Simulation summary

| formula | space group | functional | result |
|---|---|---|---|
| NdBiO2Cl2 | P4mm | r2SCANh | ion-clamped dielectric constant 4.64; minimum optical phonon frequency at q = 0 75 cm-1; highest zone-centre phonon wavenumber with the longitudinal-optical (LO) correction 550 cm-1 |
| Hf₂Ti₃C₄ | C2/m | r²SCAN | bulk modulus 203 GPa |